Calculated properties

Ce(NH3)(OH)(H2O)6²⁺ (aq), distorted square antiprismatic, doublet; ωB97M-V/SMD//B3LYP-D4 with no outer waters; Wiberg bond order from Ce to ammonia: 0.33; Wiberg bond order from Ce to hydroxide: 0.95; lowest Wiberg bond order from Ce to water: 0.21; highest Wiberg bond order from Ce to water: 0.29